TiGe4O10 in P-1 was studied in py-sc-fermi, on r2SCAN's energies with HSE06's band edges, where its EF − E_VBM (T = 300 K) equals 0.64 eV, its log10 of the free hole concentration in cm⁻³ at 300 K equals 9.0 and its log10 of the dissolved acceptor concentration in cm⁻³ equals 17.5.